| Crystal | Space group | Case | Method | Result |
|---|---|---|---|---|
| TlInSe2 | #166 | temperature: 300 | r2SCAN+rVV10 | lattice thermal conductivity in its best direction at 300 K by the Boltzmann equation in r2SCAN 1.16 W/(m K); mean lattice thermal conductivity with one isotope of each element at 300 K by the Boltzmann equation in r2SCAN 1.05 W/(m K); share of the heat-carrying phonons' scattering that is by four-phonon collisions at 300 K by the Boltzmann equation in r2SCAN 16.2 %; free path beyond which half of the heat is carried at 300 K by the Boltzmann equation in r2SCAN 3.2 nm; lattice thermal conductivity along a at 300 K by the Boltzmann equation in r2SCAN 1.16 W/(m K); lattice thermal conductivity along b at 300 K by the Boltzmann equation in r2SCAN 1.16 W/(m K) |
| VMnFe2 | Fm-3m | - | r2SCAN | density 7.33 g/cm³; energy above competing phases 114 meV/atom; cohesive energy 4.31 eV/atom; states at Fermi level 0.73 per eV per atom |
| NaCdSb | #62 | temperature: 900, bands: hse06, carriers: holes, doping: 19 | perturbation theory (r2SCAN) | electronic permittivity, as AMSET was given it 14.0 |
| ordered W0.5Mo0.5Te0.5Se1.5 | #31 | temperature: 300 | Boltzmann equation in r2SCAN+rVV10 | mean lattice thermal conductivity at 300 K by the Boltzmann equation in r2SCAN 23.01 W/(m K); lattice thermal conductivity in its worst direction at 300 K by the Boltzmann equation in r2SCAN 2.33 W/(m K); ratio of the best direction's lattice thermal conductivity to the worst's at 300 K by the Boltzmann equation in r2SCAN 15.85; mean width of the phonons, as a share of their frequency, at 300 K by the Boltzmann equation in r2SCAN 0.29 %; share of the lattice thermal conductivity that is tunnelling between modes at 300 K by the Boltzmann equation in r2SCAN 0.12 % |
| Sc2Be4C5 | #12 | - | r2SCAN | formation energy -0.31 eV per atom |
| SnBi8Se | #44 | - | r2SCAN+rVV10 | formation energy -0.05 eV per atom |
| Cu6HgTi2Se8 | #115 | - | HSE06 | density 5.62 g/cm³; energy above competing phases 28 meV/atom |
| Ba4ZrAs4 | #14 | - | r2SCAN | bulk modulus 34 GPa |